PET-MAD-S 1.6 (machine-learned potential) run on Y5AgSe2S2 in C2/m finished: mean atomic volume = 23.4 Å3/atom
MACE-MPA-0+D3(BJ) (machine-learned potential) run on Al3GaGe2O10 in Cm finished: mean atomic volume = 10.2 Å3/atom
PET-OMat-S (machine-learned potential) run on Ni12Sn3Sb in P4/mmm finished: elastic modulus C44 = 89.28 GPa, Poisson's ratio (Hill) = 0.304
rVV10 run on Br2FKSn in P2_1/m, atomically thin sheet, 1L finished: harmonic average of the effective mass of holes over crystal directions = 1.115 m₀